Simulation summary

VW2Si6 (space group Immm, #71), (010) facet, 11.7 Å film | PBEsol | density of states within about 0.2 eV of the Fermi level 0.614 states/eV per atom
ZrAuCu (space group P-6m2, #187) | PBEsol | density of states within about 0.2 eV of the Fermi level 0.601 states/eV per atom | mean Fermi velocity 4.923 10⁵ m/s | shear modulus (Hill average) 54.67 GPa | Young's modulus (Hill average) 146.4 GPa | elastic constant C11 259.3 GPa | elastic constant C12 141.2 GPa
Pd3Se (space group Cmcm, #63), (100) facet, 7.7 Å film | HSE06 | density of states within about 0.2 eV of the Fermi level 0.282 states/eV per atom
AgCu5Zn4 (space group P4/mmm, #123), (110) facet, 6.2 Å film | HSE06 (remark: doubtful: the cells may differ in a second way, such as a distortion that only some of them made, so their differences needn't come from the stated change) | density of states within about 0.2 eV of the Fermi level 0.257 states/eV per atom
Pt3Zn2, (0001)-oriented slab, about 11 Å thick ({111} on the underlying cubic axes), with Rh for the outermost Pt | SCAN+rVV10 | density of states within about 0.2 eV of the Fermi level 0.849 states/eV per atom
RhCu4Al5 (space group P4/m) | HSE06 | density of states within about 0.2 eV of the Fermi level 0.198 states/eV per atom
Ta2WMn (space group Fm-3m), (110) surface, 8.8 Å film | r2SCAN | density of states within about 0.2 eV of the Fermi level 0.741 states/eV per atom | spin polarisation near the Fermi level -22.07 % | largest spin moment on one atom 3.726 μB
V5Mo (space group C2/m, #12) | HISS | density of states within about 0.2 eV of the Fermi level 1.035 states/eV per atom